We ran HSEsol on rhombohedral Al2Ti3W3(10-10) [R32, #155] (10.2-Å-thick slab) and found that its DOS within ~0.2 eV of E_F is 0.657 states/eV per atom.
When tetragonal Ge2LaPdZn(100) [I-4m2, #119] (6.3-Å-thick slab) is calculated with HSE06 hybrid DFT (remark: doubtful: the cell's symmetry or starting geometry may have kept it from a lower structure), the DOS within ~0.2 eV of E_F is 0.389 states/eV per atom.